Formula & System & Functional & Remark & Passivation reaction energy (negative if exothermic) exchanging atoms with F2 molecules and O2 molecules (Fermi level at mid-gap of monolayer MoS2) [eV] \\
\hline
O dangling bond (backed by two Hf) with F in place of the O near the interface of amorphous HfO2 on monolayer MoS2 & 1.2 Å into the a-HfO2 from interface 1 & HISS & one site in one model; not checked against measurements & -2.77 \\